{"formula": "silver bismuth ditelluride", "sg": "R-3m, no. 166", "case": "relaxed from P-3m1", "xc": "DFT-r2SCAN", "remark": "doubtful", "total-energy difference E − E_R-3m [meV atom⁻¹]": -4.57}
{"formula": "SnRh₂Ba", "sg": "P6₃/mmc, no. 194", "xc": "DFT (LDA)", "remark": "doubtful: it includes the strain energy of another functional's geometry", "total-energy difference E − E_R-3m [meV atom⁻¹]": 5.68}
{"formula": "elemental phosphorus", "sg": "R-3m, no. 166", "case": "relaxed from C2/m", "xc": "HSE06+D3(BJ)", "remark": "doubtful: it includes the strain energy of another functional's geometry", "total-energy difference E − E_R-3m [meV atom⁻¹]": 0.02}
{"formula": "sodium monoxide", "sg": "P6₃mc, no. 186", "xc": "DFT-HSE06", "total-energy difference E − E_R-3m [meV atom⁻¹]": 13.59}
{"formula": "2H-tantalum disulphide", "sg": "P6₃/mmc, no. 194", "xc": "SevenNet-l3i5 (machine-learned potential)", "remark": "doubtful: it includes the strain energy of another functional's geometry", "total-energy difference E − E_R-3m [meV atom⁻¹]": -21.22}